DFT results

PtCoSi2 (P2_1), (001) face, 14.1 Å slab by DFT (PBE) (remark: doubtful: it includes the strain energy of another functional's geometry) => surface energy 0.89 J m-2
Ni (I4/mmm), neutral H interstitial, under +1.5% of biaxial strain in the (001) plane, 27-atom cell by DFT (PBE) => displacement d_max of the most displaced host atom 0.039 Å
ZnCdSe2 (P3m1), (11-20) face, 4.1 Å slab by DFT-LDA => valence band maximum below the vacuum level 6.05 eV
LiSbF2Br2 (Pmn21), (100) surface, 3.9 Å film by DFT (PBEsol) => electron affinity (EA) 3.77 eV
Zn3STe2 (I-4m2) by SevenNet-l3i5 (machine-learned potential) => shear modulus (VRH average) 21.87 GPa, Hill-averaged Young's modulus 57.57 GPa, c11 84.99 GPa, c12 26.34 GPa, c13 44.07 GPa, c33 70.69 GPa
cadmium diphosphide (I4_122) by DFT (r2SCAN) => calculated largest energy gap near the Fermi level 1.087 eV, calculated energy gap between occupied and unoccupied states 1.087 eV [observed: CdP2 (phase not stated): band gap 2.02 eV]
Cs2SiCl2F4 (I4/mmm) by SevenNet-l3i5 (machine-learned potential) (remark: doubtful: it relaxed to a cell whose proportions differ from the given one's by over 8%) => enthalpy of formation -2.65 eV/atom
ZrHfSe4 (P-3m1), Sb_Se (site 4 of 4), 4.17% Sb doping by rev-vdW-DF2 => lattice parameter a 3.749 Å, unit-cell parameter c 24.52 Å, mean dopant-site bond length (CN = 3) 2.886 Å, relative change in mean atomic volume -0.535 %
Zn3CdSe4 (P-43m), Sb_Cd, sublattice concentration 1/4 by SevenNet-l3i5 (machine-learned potential) => substitutional energy 1.63 eV
potassium bismuth disulfide (R-3m), (11-20) face, 4.2 Å slab by MACE-MPA-0 (machine-learned potential) => surface energy 0.21 J m-2
AlBNP (P-6m2), C_N, sublattice concentration 1/12 by DFT-LDA (remark: doubtful: it includes the strain energy of another functional's geometry) => substitutional energy 4.72 eV
aluminum monophosphide (Imm2), Cu_i^×, Al-rich chemical potentials, 32 atoms per supercell, biaxial ε∥ = +0.8% in (110) by PET-MAD-S 1.6 (machine-learned potential) => energy of formation 0.98 eV